DFT results

- Ge$_2$SSe in Pmn2$_1$, No. 31, ε$_{biax}$ = +2.4% in the (010) plane: rev-vdW-DF2 energy difference ΔE with respect to the unstrained lattice 6.638 meV atom⁻¹, mean biaxial stress (tension positive) 1.974 GPa
- zinc-blende boron phosphide in F-43m, No. 216, ε$_{biax}$ = -4.5% in the (111) plane: r²SCAN energy difference ΔE with respect to the unstrained lattice 77.46 meV atom⁻¹, mean biaxial stress (tension positive) -25.21 GPa
- hcp Cu in P63/mmc, +1.6% biaxial strain in the (0001) plane: GFN1-xTB (tight binding) energy difference ΔE with respect to the unstrained lattice 2.123 meV atom⁻¹, mean biaxial stress (tension positive) 1.598 GPa
- AgCu in P4/mmm, +3% uniaxial strain along [001]: LDA (remark: doubtful: the k-mesh, or the interpolation on it, may be too coarse) energy difference ΔE with respect to the unstrained lattice 3.151 meV atom⁻¹, uniaxial stress σ (positive in tension) 2.663 GPa
- tungsten titanium oxide (WTiO$_4$) in Pmn2$_1$, No. 31, +2.4% shear deformation between [010] and [001]: GGA-PBE energy difference ΔE with respect to the unstrained lattice 4.475 meV atom⁻¹, shear stress 5.395 GPa
- GaIn$_3$N$_3$As in Pm, No. 6, uniaxial [100] strain of -3.6%, laterally clamped: PET-MAD-S 1.6 (machine-learned potential) energy difference ΔE with respect to the unstrained lattice 15.99 meV atom⁻¹, uniaxial stress σ (positive in tension) -8.566 GPa
- cesium lead tin bromide (Cs$_2$PbSnBr$_6$) in P4/mmm, No. 123, ε$_{biax}$ = +1.2% in the (110) plane: PET-OMat-S (machine-learned potential) energy difference ΔE with respect to the unstrained lattice 1.078 meV atom⁻¹, mean biaxial stress (tension positive) 0.341 GPa
- rock-salt lithium chloride in Fm-3m, No. 225, -1% axial strain in the [111] direction: PET-MAD-S 1.6 (machine-learned potential) energy difference ΔE with respect to the unstrained lattice 0.311 meV atom⁻¹, uniaxial stress σ (positive in tension) -0.604 GPa
- AlGa$_2$P$_2$N in P3m1, No. 156, ε$_{biax}$ = -1% in the (11-20) plane: GGA-PBEsol energy difference ΔE with respect to the unstrained lattice 2.151 meV atom⁻¹, mean biaxial stress (tension positive) -2.021 GPa
- strontium calcium zirconium oxide (SrCaZr$_2$O$_6$) in I-42m, No. 121, +2% axial strain in the [001] direction: rigid-ion Morse (force field) energy difference ΔE with respect to the unstrained lattice 6.543 meV atom⁻¹, uniaxial stress σ (positive in tension) 7.385 GPa
- MoWGe$_2$Si$_2$ in Amm2, No. 38, ε$_{biax}$ = +3% in the (001) plane, all other strains zero: r²SCAN energy difference ΔE with respect to the unstrained lattice 36.76 meV atom⁻¹, mean biaxial stress (tension positive) 12.84 GPa
- zinc-blende ZnS, +0.5% axial strain in the [110] direction: WC energy difference ΔE with respect to the unstrained lattice 0.137 meV atom⁻¹, uniaxial stress σ (positive in tension) 0.460 GPa
- CdZn3O4 in P3m1, +0.75% biaxial strain in the (0001) plane: MACE-MPA-0 (machine-learned potential) energy difference ΔE with respect to the unstrained lattice 0.783 meV atom⁻¹, mean biaxial stress (tension positive) 1.228 GPa
- calcium iron fluoride (CaFeF$_4$) in I4/mcm, No. 140, ε$_{biax}$ = +2.4% in the (001) plane: MACE-MPA-0 (machine-learned potential) energy difference ΔE with respect to the unstrained lattice 5.519 meV atom⁻¹, mean biaxial stress (tension positive) 2.651 GPa
- Ga$_4$Te$_2$SeS in P3m1, No. 156, uniaxial [11-20] strain of -2.4%, laterally clamped: MACE-MPA-0+D3(BJ) (machine-learned potential) energy difference ΔE with respect to the unstrained lattice 3.390 meV atom⁻¹, uniaxial stress σ (positive in tension) -1.717 GPa
- Hg$_2$Cd$_5$SeTe$_6$ in Imm2, No. 44, ε$_{biax}$ = +2% in the (001) plane: r²SCAN energy difference ΔE with respect to the unstrained lattice 3.233 meV atom⁻¹, mean biaxial stress (tension positive) 0.740 GPa
- SrHF in F-43m, +0.75% biaxial strain in the (001) plane: GGA-PBEsol energy difference ΔE with respect to the unstrained lattice 0.420 meV atom⁻¹, mean biaxial stress (tension positive) 0.795 GPa
- zirconium titanium selenide (ZrTiSe$_4$) in P2/m, No. 10, ε$_{biax}$ = -1.2% in the (100) plane: r2SCAN+D3(BJ) energy difference ΔE with respect to the unstrained lattice 3.286 meV atom⁻¹, mean biaxial stress (tension positive) -1.702 GPa
- hafnium titanium vanadium oxide (Hf$_2$TiVO$_8$) in Cm, No. 8, ε$_{biax}$ = +3.6% in the (001) plane, all other strains zero: GGA-PBEsol (remark: doubtful) energy difference ΔE with respect to the unstrained lattice 28.94 meV atom⁻¹
- CuPt-ordered In$_2$AsSb, ε$_{biax}$ = -1% in the (10-10) plane: GGA-PBEsol energy difference ΔE with respect to the unstrained lattice 1.718 meV atom⁻¹, mean biaxial stress (tension positive) -0.884 GPa
- tungsten ditelluride (WTe$_2$), 2D sheet, in-plane strain: +1%, biaxial: WC energy difference ΔE with respect to the unstrained lattice 2.754 meV atom⁻¹, mean in-plane 2D stress (positive = tensile) 1.104 N/m
- magnesium metagermanate (MgGeO$_3$) in C2/m, No. 12, ε$_{biax}$ = -1.5% in the (001) plane: GGA-PBEsol energy difference ΔE with respect to the unstrained lattice 3.238 meV atom⁻¹, mean biaxial stress (tension positive) -3.309 GPa
- HZO (HfZrO$_4$) in Cmmm, No. 65, +2.25% shear deformation between [100] and [010]: SevenNet-l3i5+D3(BJ) (machine-learned potential) energy difference ΔE with respect to the unstrained lattice 0.647 meV atom⁻¹, shear stress 0.715 GPa
- cadmium mercury sulfide (CdHgS$_2$) in Pmm2, No. 25, ε$_{biax}$ = -3% in the (100) plane: GGA-PBE energy difference ΔE with respect to the unstrained lattice 12.54 meV atom⁻¹, mean biaxial stress (tension positive) -2.410 GPa